First-principles data

crystal & system & method & remark & result \\
\hline
germanium (100) surface, initially bare with p(2×2) buckled dimers, after adsorption of 3.1 × 10¹⁴ HF molecules/cm² & reaction HF(g) → HF(surface, split or whole), 1.28 nm² cell & r2SCAN+rVV10 & this method missed its lab check on metals & avg. reaction energy, zero to current coverage -1.69 eV; incremental reaction energy, averaged from 1.6 per nm² up to this coverage -1.70 eV \\
Si(110), with one H on each top Si atom, after adsorbing 6.4 H per nm² & reaction H(g) → H(surface), 1.25 nm² cell & r2SCAN+rVV10 & this method missed its lab check on metals; a rebuilt layer, which a real surface needn't reach & avg. reaction energy, zero to current coverage -2.28 eV \\
initially clean RuAl(110) after adsorption of 12.0 Cl atoms per nm² & reaction 1/2 Cl2(g) → Cl(surface), 1.00 nm² cell & r2SCAN+rVV10 & this method missed its lab check; a rebuilt layer, which a real surface needn't reach; r2SCAN+rVV10's magnetism here may be an artefact & avg. reaction energy, zero to current coverage -2.14 eV; incremental reaction energy, averaged from 8.0 per nm² up to this coverage -1.45 eV \\
initially clean InP(110) after adsorption of 10.9 F atoms per nm² & reaction F(g) → F(surface), 1.47 nm² cell & rev-vdW-DF2//r2SCAN+rVV10 & r2SCAN+rVV10 missed its lab check on metals; a rebuilt layer, which a real surface needn't reach & avg. reaction energy, zero to current coverage -4.46 eV \\
AlN(10-10), with one OH on each top Al and one H on each top N, after replacing 4.3 OH per nm² by Cl & reaction OH(surface) + HCl(g) → Cl(surface) + H2O(g), 0.93 nm² cell & rev-vdW-DF2//r2SCAN+rVV10 & not checked against measurements; the starting surface has a lower form & avg. reaction energy, zero to current coverage -0.09 eV; incremental reaction energy, averaged from 2.2 per nm² up to this coverage -0.03 eV \\
rearranged form of bare C54-TiSi2(001), after adsorbing 0.6 H per nm² & reaction H(g) → H(surface), 1.57 nm² cell & rev-vdW-DF2//r2SCAN+rVV10 & not checked against measurements & avg. reaction energy, zero to current coverage -2.70 eV \\
Cl/Mo(110) with 10.7 Cl atoms nm⁻² adsorbed on the originally clean surface & reaction HCl(g) → Cl(surface) + 1/2 H2(g), 0.84 nm² cell & RPBE//r2SCAN+rVV10 & r2SCAN+rVV10 missed its lab check & avg. reaction energy, zero to current coverage -1.02 eV \\
hydroxylated wz-ZnO(0001) with a bridging OH density of 5.6 nm⁻², after 0.9 nm⁻² of the OH were replaced by F & reaction OH(surface) + 1/2 F2(g) → F(surface) + 1/2 O2(g) + 1/2 H2(g), 1.08 nm² cell & HSE06//r2SCAN+rVV10 & not checked against measurements; the polar slab has an unscreened field & avg. reaction energy, zero to current coverage -0.75 eV \\
initially bare anatase TiO2(101), after replacing 0.9 O per nm² by 2 Cl each & reaction O(surface) + 2 HCl(g) → 2 Cl(surface) + H2O(g), 1.16 nm² cell & r2SCAN+rVV10 & not checked against measurements & avg. reaction energy, zero to current coverage -1.03 eV \\
surface obtained by adsorbing 5.0 HF per nm² on bare a-HfO$_{2}$ & reaction HF(g) → HF(surface, split or whole), 1.20 nm² cell & rev-vdW-DF2//r2SCAN+rVV10 & not checked against measurements; a rebuilt layer, which a real surface needn't reach; one patch of a glass that a learned potential made & avg. reaction energy, zero to current coverage -1.68 eV; incremental reaction energy, averaged from 2.5 per nm² up to this coverage -1.39 eV \\
(010) surface of NiSi (indexed in Pnma with b as the shortest axis), initially clean, following adsorption of 10.6 bromine atoms per nm² & reaction Br(g) → Br(surface), 1.13 nm² cell & r2SCAN+rVV10 & not checked against measurements; a rebuilt layer, which a real surface needn't reach; the starting surface has a lower form & avg. reaction energy, zero to current coverage -2.81 eV \\
initially clean bixbyite In$_{2}$O$_{3}$(111) after adsorption of 0.6 HCl/nm² & reaction HCl(g) → HCl(surface, split or whole), 1.78 nm² cell & rev-vdW-DF2//r2SCAN+rVV10 & not checked against measurements & avg. reaction energy, zero to current coverage -2.43 eV \\